DFT results

## AlB7N8 in Cmm2, -2% uniaxial strain along [001]
PBE+D3(BJ) results
maximum distance from N to its first-shell neighbors: 1.494 angstrom
average transverse strain: 0.294 %

## LiCsH4SO5 in Cm, -3% biaxial strain in the (001) plane
HSE06@PBE results
computed electronic band gap: 6.00 eV